Calculated properties

HSE06 run on Ni₂RhFe (#123) finished: density of states within about 0.4 eV of the Fermi level = 0.368 states/eV per atom, spin polarisation near the Fermi level = -31.71 %, largest spin moment on one atom = 3.518 μB
PBEsol run on Ga₄ZnNi₃Y₂ (#115), neutral Ni vacancy (V_Ni) (5-fold site), 30 atoms/cell finished: density of states within about 0.4 eV of the Fermi level = 0.620 states/eV per atom
PBEsol run on Ti₅NbSi₆ (#71), neutral C interstitial defect (Cᵢ), 24 atoms/cell (remark: doubtful: the average over energy may be far from the value at the Fermi level itself, and can even change the other way) finished: density of states within about 0.4 eV of the Fermi level = 0.608 states/eV per atom
PBEsol run on ZnCuLa₄ (#123), neutral La-on-Zn antisite (La_Zn), 24 atoms/cell finished: density of states within about 0.4 eV of the Fermi level = 1.186 states/eV per atom
HSE03 run on Pt4Zn3Ga (C2/m), Tl substituting for Ga, 1 in 4 finished: density of states within about 0.4 eV of the Fermi level = 0.188 states/eV per atom
r²SCAN+SOC run on Hf2AsP (R3m), Sc substituting for Hf (site 2 of 2), 1 in 26 finished: density of states within about 0.4 eV of the Fermi level = 0.199 states/eV per atom
optB88-vdW run on Sn₄Pt₄Ba₃ (#217), Sn-site Sb (Sb_Sn), 12.5% Sb-doped finished: density of states within about 0.4 eV of the Fermi level = 0.579 states/eV per atom
BEEF-vdW run on MgNiSi (I4/mmm) finished: density of states within about 0.4 eV of the Fermi level = 0.497 states/eV per atom
r²SCAN run on SnGe (#8), neutral H interstitial defect (Hᵢ), 36 atoms/cell finished: density of states within about 0.4 eV of the Fermi level = 0.143 states/eV per atom
r²SCAN run on Ta₂TiZrN₄ (#25), Ti-site Pb (Pb_Ti), 1/4 substitution finished: density of states within about 0.4 eV of the Fermi level = 0.351 states/eV per atom
PBEsol run on SnAu₇Ba₂ (#115) finished: density of states within about 0.4 eV of the Fermi level = 0.370 states/eV per atom
HSEsol run on Fe₂CaSi₂ (#139) finished: density of states within about 0.4 eV of the Fermi level = 0.434 states/eV per atom, spin polarisation near the Fermi level = -8.74 %, largest spin moment on one atom = 2.750 μB
r²SCAN run on Sn₃InTe₄ (#123), Sn-site Ge (Ge_Sn) (site 1 of 2), 1/12 substitution finished: density of states within about 0.4 eV of the Fermi level = 0.239 states/eV per atom
r²SCAN+SOC run on Ag₃AuSc₂ (#99), Sc-site Mg (Mg_Sc) (next to 9 Ag and 1 Au), 1/8 substitution finished: density of states within about 0.4 eV of the Fermi level = 0.404 states/eV per atom
optB88-vdW run on TaTi2Sn2Se10 (P3m1), neutral Sn vacancy (site 1 of 2), 45-atom cell finished: density of states within about 0.4 eV of the Fermi level = 0.531 states/eV per atom
r²SCAN+SOC run on SnPdPtRh (#47), neutral Pt-on-Sn antisite (Pt_Sn), 32 atoms/cell finished: density of states within about 0.4 eV of the Fermi level = 0.877 states/eV per atom